An O atom (bonded to 3 In and 1 Zn; 3.88 Å from the defect) at interstitial H (charge -1; as a hydroxyl; nearest metals Zn at 2.4 Å, Zn at 2.9 Å, In at 2.9 Å, Zn at 2.9 Å and In at 3.0 Å) in amorphous In-Zn oxide (In:Zn = 1:3) was studied in r2SCAN (remark: such values missed their lab check; a learned potential made the glass; it may ionize in a larger cell; metals trap two of the electrons, and in HSE06 such forms are almost never as stable as charge +1; includes a lasting rearrangement of the glass), where its ¹⁷O quadrupolar coupling constant C_Q equals 4.00 MHz and its electric-field-gradient (EFG) asymmetry η equals 0.54.
A surface O atom (bonded to 2 Hf, and to Si of the adsorbate; 0.3 Å above the adsorbate-free surface's top heavy atom) beside reacted Si2Cl6 (split into Cl4Si2 (on O) and 2 × Cl (on Hf)) on bare monoclinic HfO2(001) (coverage 0.95 per nm²) was studied in PBEsol ΔSCF on r2SCAN+rVV10 geometries (remark: its lab check passed, but had no case like this; the surface is metastable, as it has a lower form; other products may be lower), where its O 1s BE (vs. E_vac of the adsorbate-free surface, one-point calibration to experiment) equals 536.76 eV and its O 1s CLS relative to the substrate component equals 0.58 eV.
CH3(ads) on Ir(211) (1.6 CH3C5H4/nm² preadsorbed) (1.82 nm² cell) was studied in RPBE//rev-vdW-DF2 (remark: the same calculation in rev-vdW-DF2 missed its lab check on clean surfaces), where its adsorption energy ΔE_ads (exothermic negative) equals -2.03 eV.
Within r2SCAN+rVV10, the reaction Si-O + HCl → Si-Cl + H-O of one molecule with one Si-O bond in densified amorphous SiO2 (at one 1.62 Å bond picked as typical, with the attacked Si bonded to 4 O, and the leaving O to 2 Si at an angle of 137° to the bond, in the product) (remark: the glass is a bond-switching model) is found to have a distance between the attacked Si and the leaving O of 2.29 angstrom, a Si(attacked)–Cl(molecule) distance of 2.06 angstrom, a d(Cl_molecule–H_transferred) of 3.48 angstrom and a separation between the departing oxygen and the hydrogen being transferred of 0.97 angstrom.
P42/nmc tetragonal HfO2 containing 6.25% yttrium and 3.12% tungsten on the metal sites (stress-free, one quasi-random Hf29Y2WO64 cell) was studied in HSE06 (remark: not checked against measurements; the tetragonal cell is distorted, and is tetragonal only on average), where its shortest edge length of the pseudo-cubic unit cell equals 5.082 angstrom, its intermediate pseudocubic lattice parameter equals 5.087 angstrom and its longest pseudocubic axis equals 5.214 angstrom.
A Zn atom (bonded to 3 O; to 4 O without the defect; 2.22 Å from the defect) at an O vacancy holding one H (charge +1; as H on metal; the missing O was bonded to 1 Ga and 2 Zn; nearest metals Ga at 1.7 Å, Zn at 2.0 Å, Zn at 2.2 Å, Zn at 2.9 Å and Zn at 3.8 Å) in amorphous Ga-Zn oxide (Ga:Zn = 1:1) was studied in r2SCAN (remark: not checked against measurements; a learned potential made the glass; without the cell's charged background, about 0.2 eV higher per unit of positive charge; with the core hole its sign may differ), where its Zn 1s binding energy shift in the initial-state approximation, relative to the Zn mean in the pristine film equals 0.62 eV and its change in the atom's initial-state Zn 1s binding energy on introducing the defect equals 1.18 eV.
the gas-phase ligand exchange Ir(acac)(cod) + SiH(CH3)3 → IrH(cod) + Si(CH3)3(OC(CH3)(CHC(CH3)(O))) (acac: acetylacetonate, cod: 1,5-cyclooctadiene) was studied in r2SCAN-D4//ωB97X-D3(BJ) (remark: not checked against measurements; one step's saddle wasn't found in DFT), where its 298 K enthalpy of the transition structure for elementary step 2 of 2 on the singlet PES relative to infinitely separated reactants equals 97.2 kJ mol⁻¹.
Within HSE06, a substitutional Ni impurity at the Zn site in wurtzite zinc(II) oxide [P6_3mc] (charge 0, spin 1, about Cs symmetry, nucleus: O with 1 Ni at 1.97 Å and 3 Zn at 1.97 to 1.98 Å, 1.97 Å from the atom with the most spin, mean of 2 alike) is found to have a spin-up minus spin-down p occupation in the atom's PAW sphere of 0.041 electrons.
Within r2SCAN, an O atom (bonded to 2 In and 1 Ga; 3.85 Å from the defect) at an O vacancy holding two H (charge 0; as two H on metals; the missing O was bonded to 1 In and 2 Ga; nearest metals Ga at 2.0 Å, Ga at 2.2 Å, In at 2.3 Å, Ga at 2.8 Å and Ga at 3.5 Å) in amorphous In-Ga oxide (In:Ga = 1:2) (remark: not checked against measurements; a learned potential made the glass; with the core hole its sign may differ) is found to have an O 1s binding energy shift in the initial-state approximation, relative to the O mean in the pristine film of -0.46 eV and a change in the atom's initial-state O 1s binding energy on introducing the defect of 0.13 eV.
a near-interface Ga dangling bond (three N neighbours) with an extra H, Si3N4 on polar-face GaN (0.6 Å into the GaN from interface 1, the Ga face, (0001), of GaN against Si3N4) was studied in HSE06 (remark: one site in one model; the passivant doesn't stay bonded at the defect; the defect moves or rebonds away from this site; this method missed its lab check), where its 14N isotropic hyperfine interaction at the main spin-bearing atom, charge state -1 equals 17.6 MHz.
Within HSE06, a V_N–2F complex near the Si2N2O/Si(001) interface (0.2 Å into the Si from interface 1) (remark: one site in one model) is found to have a net spin polarization N↑ − N↓ in charge state -1 of 0.00 μB.
Within RPBE//rev-vdW-DF2, AlCl3 adsorbed on Al/Sc-terminated Al3Sc(111) precovered with 10.3 Sc per nm² (1.16 nm² cell) (remark: the same calculation in rev-vdW-DF2 missed its lab check on clean surfaces; the program warned about an electronic state; an adsorbed state may be short-lived; it may split as it lands) is found to have an adsorption energy ΔE_ads (exothermic negative) of -3.57 eV and a change in adsorbate binding energy from the clean surface (positive = weakened, negative = strengthened) of -2.66 eV.
Within PW6B95-D3(BJ)//ωB97X-D3(BJ), the gas-phase conversion of VOCl3 to VO(OOH)Cl2 via protonolysis by H2O2 with release of HCl (remark: the same calculation in ωB97M-V missed its lab check on transition metals' reaction enthalpies) is found to have an enthalpy change of the reaction at 298 K of -3.3 kJ mol⁻¹.
Be on C's site next to Mg on C's site in C [Fd-3m] (charge -2, atom: Mg with 1 Be at 1.92 Å and 12 C at 1.92 to 2.60 Å, part of the defect) was studied in r2SCAN ΔSCF (remark: such values missed their lab check, which had only other elements; one k-point can split like atoms by about 0.3 eV; the frozen core may make Mg's shifts 10 to 20% too large), where its Mg 2p core-level binding energy shift relative to substitutional Mg on the C site in charge state -2 equals 1.33 eV, its initial-state Mg 2p binding-energy shift with respect to the Mg_C defect with charge -2 equals 1.16 eV and its final-state screening term in ΔE_B(Mg 2p) relative to Mg_C(q = -2) equals 0.17 eV.
Within PBEsol on r2SCAN+rVV10 geometries, a substrate-free Hf0.5Zr0.5O2 film with a thickness of 6 cation layers, cut parallel to the (010) plane of the polar Pca21 crystal (polar axis c, Hf and Zr in alternate planes, with 2 × (O added as a peroxide) on each face per 27 Å² cell) (remark: not checked against measurements; the bare film is only metastable) is found to have an E_ads per O bound as peroxide (vs. bare film + O2, negative if favorable) of 0.058 eV.
Within HSE06, Cl on Te's site in zinc-blende CdTe [F-43m] (in its lowest form at each charge) (remark: not checked against measurements) is found to have a one third of the trace of the isotropic elastic dipole tensor, Tr(P)/3, in the +1 charge state with the Fermi energy at the valence-band edge (positive if the defect expands the lattice) of 0.1 eV.
the decomposition of CoH(PF3)4* to CoH(PF3)3* + PF3* on CH3-covered Co/Si-terminated CoSi(100) at 5.1 CH3/nm² (1.56 nm² cell) was studied in harmonic transition-state theory on optB88-vdW//rev-vdW-DF2 (remark: the same calculation in rev-vdW-DF2 missed its lab check on clean surfaces' barriers; only an estimate, as no saddle converged; may be too fast, as any rise to the separated fragments isn't counted), where its log10 of the reactive sticking probability at 300 °C, assuming no blocking by the layer equals -9.6.
Within r2SCAN+rVV10, a single Na adatom on Al(100) is found to have a shortest adatom–Al bond length at the global-minimum site of 3.15 angstrom, an adsorption height at the most stable site, measured from the clean surface's topmost atom of 2.39 angstrom and an adatom spin moment magnitude (Hirshfeld) at the preferred adsorption site of 0.00 μB.
Within optB88-vdW//rev-vdW-DF2, the dissociation of adsorbed N2H4 into adsorbed NH2NH and H on Ru(10-15) at an EtCp precoverage of 1.8 nm⁻² (1.69 nm² cell) (remark: the same calculation in rev-vdW-DF2 missed its lab check on clean surfaces' barriers; the clean surface's cell may differ in width) is found to have a change in transition-state energy from the clean surface, with both energies relative to the gas of 0.47 eV.
Within optB86b-vdW on r2SCAN geometries, Cd diffusion by exchange with a vacancy in TiSi2 (titanium disilicide) [Fddd] (on Si's site, paired with a vacancy of Si, axes a < b < c) (remark: not checked against measurements; activation energies built on it missed their lab check) is found to have an E_m in the (001) plane of 0.93 eV, an upper limit on the migration energy for diffusion in all three dimensions of 1.17 eV and a peak energy of the highest impurity–vacancy exchange step, measured from the most strongly bound impurity–vacancy pair of 0.88 eV.
Within r2SCAN with half a core hole, an O atom (neighbours In at 2.06 Å (which has 5 O), In at 2.09 Å (4 O), In at 2.14 Å (6 O); 3.53 Å from the defect) at an O vacancy (charge +2; the missing O was bonded to 3 In; nearest metals In at 2.5 Å, In at 2.6 Å, In at 2.9 Å, Ga at 3.1 Å and In at 3.2 Å) in amorphous In-Ga oxide (In:Ga = 3:1) (1 eV broadening, energy scale calibrated to ZnO's measured peak) (remark: such values missed their lab check; a learned potential made the glass; includes a lasting rearrangement of the glass) is found to have an O K-edge XAS peak position (5th of 6 peaks) of 544.0 eV and an O K-edge XAS peak position (6th of 6 peaks) of 546.6 eV.
the Mo((CH3)3CN)2(N(CH3)2)2* → Mo((CH3)3CN)2(CH3NCH2)(N(CH3)2)* + H* step on Mo(110) with a preadsorbed CH3 layer of 5.7 nm⁻² (1.75 nm² cell) was studied in harmonic transition-state theory on r2SCAN+rVV10//rev-vdW-DF2 (remark: the same calculation in rev-vdW-DF2 missed its lab check on clean surfaces' barriers; getting through the layer probably has a higher barrier; may be too fast, as any rise to the separated fragments isn't counted), where its log10(k_1/s⁻¹), forward step, T = 200 °C equals 0.7, its log10(k_1/s⁻¹), forward step, T = 300 °C equals 1.6, its log10(k_1/s⁻¹), forward step, T = 400 °C equals 2.2 and its log10 of the reactive sticking probability at 300 °C, assuming no blocking by the layer equals -9.2.
the dissociation of [Au(SO4)(H2O)3]⁺ into [Au(SO4)(OH)(H2O)2] and H⁺ in aqueous solution (ligand, in any protonation state: sulfate) was studied in ωB97M-V/SMD//B3LYP-D4 with 12 explicit outer waters (remark: this method missed its lab check; the method's mean absolute error on like measurements is 1.6 log units), where its −log K_a at 25 °C equals -1.7 and its standard Gibbs free energy of reaction at 25 °C equals -9.8 kJ mol⁻¹.
Within r2SCAN with HSE06 band edges, vanadium (V, which isn't a vacancy) on Al's site in luzonite Ga3AlAs4 [P-43m] (an ordered alloy) (remark: such peaks were too low in GaN; this method missed its lab check on levels) is found to have an emission peak energy for radiative hole capture in charge state -1 of 1.33 eV.